HfSi2O6 (space group C222), at 5 GPa by r2SCAN meta-GGA => m_e* 0.56 m_e
CsO₂Cl (space group Cmcm, #63) by DFT (PBEsol) => m_e* 0.81 m_e
TeSe₃O (space group P1, #1), (001)-plane biaxial strain: +3% by TASK (remark: doubtful) => m_e* 1.12 m_e
R-niobium(V) oxide, (010)-plane biaxial strain: -1% by TASK => m_e* 0.64 m_e; vs lab value: Nb2O5 (α): electron mass 4 m_e (oxygen-deficient, n-type, Seebeck effect)
face-centered cubic xenon by DFT-LDA => m_e* 0.33 m_e
Ag₃Cd₂SbO₆ (space group C2/m, #12) by r2SCAN meta-GGA => m_e* 0.32 m_e
C₂H₆Mg (space group P2₁/c, #14) by r2SCAN+D3(BJ) => m_e* 0.44 m_e
Rb₂CaMgSb₂ (space group P4̄m2, #115), -0.5% uniaxial strain parallel to [001] by DFT (PBEsol) => m_e* 0.16 m_e
ordered CuSbSe₀.₇₅S₀.₂₅Te (space group Pm, #6), (001)-plane biaxial strain: -3% by r2SCAN+D3(BJ) => m_e* 0.17 m_e
Rb₂Cu₂TiS₄ (space group P4₂/mcm, #132), (001)-plane biaxial strain: +1% by r2SCAN meta-GGA => m_e* 1.04 m_e
AtIBr₂ (space group Cmc2₁, #36) by TASK (remark: doubtful) => m_e* 0.43 m_e
ordered Sc₀.₆In₀.₄N (space group Immm, #71) by DFT (PBEsol) => m_e* 0.29 m_e